Simulation summary

crystal & case & theory & remark & result \\
\hline
Ga-Zn-O in the amorphous phase (Ga:Zn at. ratio 2:1) & Ga atom (bonded to 4 O; 3.98 Å from the defect) at an O vacancy holding one H (charge -1; as H on metal; the missing O was bonded to 3 Ga; nearest metals Ga at 1.7 Å, Ga at 1.8 Å, Ga at 2.2 Å, Zn at 2.9 Å and Ga at 3.1 Å) & r2SCAN & such values missed their lab check; a learned potential made the glass; metals trap two of the electrons & quadrupole coupling C_Q of ⁷¹Ga 15.3 MHz; field-gradient asymmetry η 0.55 \\
Ga-Zn-O in the amorphous phase (Ga:Zn at. ratio 5:1) & Ga atom (bonded to 4 O; to 5 O without the defect; 2.42 Å from the defect) at an O vacancy (charge +2; the missing O was bonded to 3 Ga; nearest metals Ga at 1.8 Å, Ga at 2.4 Å, Ga at 2.6 Å, Ga at 2.9 Å and Ga at 3.3 Å) & LAK on r2SCAN geometries & such values missed their lab check; a learned potential made the glass; includes a lasting rearrangement of the glass & quadrupole coupling C_Q of ⁷¹Ga -23.1 MHz \\
amorphous In-Ga-Zn oxide (In:Ga:Zn = 1:4:1) & Ga atom (bonded to 4 O at 1.83 to 1.95 Å) (the highest in coupling of 3 such), defect-free, quenched sample 7 & r2SCAN & such values missed their lab check; a learned potential made the glass & quadrupole coupling C_Q of ⁷¹Ga 22.1 MHz; field-gradient asymmetry η 0.24 \\
a-In–Ga–Zn–O with cation ratio In:Ga:Zn = 1:2:1 & Ga atom (bonded to 4 O; 2.93 Å from the defect) (the lower in coupling of 2 such) at an O vacancy holding one H (charge -1; as H on metal; the missing O was bonded to 2 Ga and 1 Zn; nearest metals Ga at 1.4 Å, Ga at 2.1 Å, Zn at 2.6 Å, Ga at 2.9 Å and Ga at 3.1 Å) & HSE06 on r2SCAN geometries & such values missed their lab check; a learned potential made the glass; it may ionize in a larger cell; metals trap two of the electrons, and in HSE06 such forms are almost never as stable as charge +1 & quadrupole coupling C_Q of ⁷¹Ga 11.0 MHz \\
a-In–Ga–Zn–O with cation ratio In:Ga:Zn = 2:3:1 & Ga atom (neighbours O at 1.80, 1.81 and 1.93 Å; H at 1.65 Å; nearest metal Ga at 3.01 Å; 1.65 Å from the defect) at an O vacancy holding one H (charge +1; as H on metal; the missing O was bonded to 1 In, 2 Ga and 1 Zn; nearest metals Ga at 1.8 Å, Zn at 2.2 Å, In at 2.4 Å, Ga at 3.1 Å and Zn at 3.5 Å) & r2SCAN & such values missed their lab check; a learned potential made the glass; includes a lasting rearrangement of the glass & quadrupole coupling C_Q of ⁷¹Ga -29.7 MHz; field-gradient asymmetry η 0.38 \\
In-Ga-O in the amorphous phase (In:Ga at. ratio 1:1) & Ga atom (bonded to 5 O; to 4 O without the defect; 3.74 Å from the defect) at interstitial H (charge -1; as a hydroxyl; nearest metals In at 2.5 Å, In at 2.5 Å, In at 2.6 Å, In at 2.8 Å and Ga at 3.0 Å) & HSE06 on r2SCAN geometries & such values missed their lab check; a learned potential made the glass; metals trap two of the electrons, and in HSE06 such forms are almost never as stable as charge +1; includes a lasting rearrangement of the glass & quadrupole coupling C_Q of ⁷¹Ga 16.6 MHz \\
amorphous In-Ga oxide (In:Ga = 1:5) & Ga atom (bonded to 5 O at 1.85 to 2.10 Å), defect-free, quenched sample 6 & r2SCAN & such values missed their lab check; a learned potential made the glass & quadrupole coupling C_Q of ⁷¹Ga -20.3 MHz; field-gradient asymmetry η 0.51 \\
Ga-Zn-O in the amorphous phase (Ga:Zn at. ratio 1:2) & Ga atom (bonded to 5 O; to 4 O without the defect; 2.52 Å from the defect) at interstitial H (charge -1; as a hydroxyl; nearest metals Ga at 2.3 Å, Ga at 2.5 Å, Ga at 2.5 Å, Zn at 3.0 Å and Zn at 3.5 Å) & HSE06 on r2SCAN geometries & such values missed their lab check; a learned potential made the glass; metals trap two of the electrons, and in HSE06 such forms are almost never as stable as charge +1 & quadrupole coupling C_Q of ⁷¹Ga 21.2 MHz \\
amorphous In-Ga-Zn oxide (In:Ga:Zn = 1:3:2) & Ga atom (bonded to 5 O; to 4 O without the defect; 3.24 Å from the defect) at an O vacancy (charge 0; the missing O was bonded to 2 In, 1 Ga and 1 Zn; nearest metals In at 1.8 Å, Zn at 1.9 Å, In at 2.3 Å, Zn at 3.2 Å and Ga at 3.2 Å) & HSE06 on r2SCAN geometries & such values missed their lab check; a learned potential made the glass; includes a lasting rearrangement of the glass & quadrupole coupling C_Q of ⁷¹Ga 37.5 MHz \\
amorphous Ga$_{2}$O$_{3}$ & Ga atom (bonded to 5 O; 3.70 Å from the defect) at an O vacancy holding one H (charge +1; as H on metal; the missing O was bonded to 3 Ga; nearest metals Ga at 1.9 Å, Ga at 2.2 Å, Ga at 2.6 Å, Ga at 2.7 Å and Ga at 2.9 Å) & LAK on r2SCAN geometries & such values missed their lab check; a learned potential made the glass & quadrupole coupling C_Q of ⁷¹Ga 23.5 MHz \\
In-Ga-O in the amorphous phase (In:Ga at. ratio 1:2) & Ga atom (bonded to 5 O; 2.51 Å from the defect) at interstitial H (charge +1; as a hydroxyl; nearest metals Ga at 2.5 Å, Ga at 2.7 Å, Ga at 2.7 Å, In at 2.7 Å and Ga at 3.3 Å) & HSE06 on r2SCAN geometries & such values missed their lab check; a learned potential made the glass & quadrupole coupling C_Q of ⁷¹Ga -12.0 MHz \\
a-In–Ga–Zn–O with cation ratio In:Ga:Zn = 1:3:6 & Ga atom (bonded to 4 O; 3.24 Å from the defect) at an O vacancy (charge +2; the missing O was bonded to 2 Ga and 1 Zn; nearest metals Ga at 2.0 Å, Zn at 2.5 Å, Zn at 3.1 Å, Ga at 3.2 Å and Zn at 3.4 Å) & r2SCAN & such values missed their lab check; a learned potential made the glass; includes a lasting rearrangement of the glass & quadrupole coupling C_Q of ⁷¹Ga 17.8 MHz; field-gradient asymmetry η 0.76 \\
a-In–Ga–Zn–O with cation ratio In:Ga:Zn = 2:1:2 & Ga atom (neighbours O at 1.81, 1.84 and 1.93 Å; H at 1.60 Å; nearest metal Ga at 3.05 Å; 1.6 Å from the defect) at an O vacancy holding two H (charge +2; as one H on metal and a hydroxyl; the missing O was bonded to 1 In, 1 Ga and 1 Zn; nearest metals Ga at 1.7 Å, In at 2.3 Å, Zn at 2.4 Å, In at 3.3 Å and Zn at 3.4 Å) & r2SCAN & such values missed their lab check; a learned potential made the glass & quadrupole coupling C_Q of ⁷¹Ga 23.2 MHz; field-gradient asymmetry η 0.79 \\
Ga-Zn-O in the amorphous phase (Ga:Zn at. ratio 1:1) & Ga atom (bonded to 5 O; 3.64 Å from the defect) at interstitial H (charge -1; as H on metal; nearest metals Zn at 1.6 Å, Zn at 1.8 Å, Ga at 2.8 Å, Zn at 2.9 Å and Zn at 2.9 Å) & LAK on r2SCAN geometries & such values missed their lab check; a learned potential made the glass; usually not the lowest form at this charge & quadrupole coupling C_Q of ⁷¹Ga 15.5 MHz \\
Ga-Zn-O in the amorphous phase (Ga:Zn at. ratio 1:5) & Ga atom (bonded to 4 O; 3.57 Å from the defect) at an O vacancy holding one H (charge -1; as H on metal; the missing O was bonded to 2 Ga and 1 Zn; nearest metals Ga at 1.4 Å, Ga at 1.6 Å, Zn at 1.7 Å, Zn at 3.2 Å and Zn at 3.3 Å) & r2SCAN & such values missed their lab check; a learned potential made the glass; it may ionize in a larger cell; metals trap two of the electrons, and in HSE06 such forms are almost never as stable as charge +1 & quadrupole coupling C_Q of ⁷¹Ga 26.9 MHz; field-gradient asymmetry η 0.54 \\
In-Ga-O in the amorphous phase (In:Ga at. ratio 2:1) & Ga atom (neighbours O at 1.83, 1.85 and 1.90 Å; H at 1.57 Å; nearest metal Ga at 3.04 Å; 1.57 Å from the defect) at an O vacancy holding one H (charge -1; as H on metal; the missing O was bonded to 2 In and 2 Ga; nearest metals In at 1.9 Å, Ga at 1.9 Å, Ga at 2.1 Å, In at 2.6 Å and Ga at 3.5 Å) & LAK on r2SCAN geometries & such values missed their lab check; a learned potential made the glass; metals trap two of the electrons, and in HSE06 such forms are almost never as stable as charge +1; the sign means little, as η is near 1 & quadrupole coupling C_Q of ⁷¹Ga 11.1 MHz; field-gradient asymmetry η 0.98 \\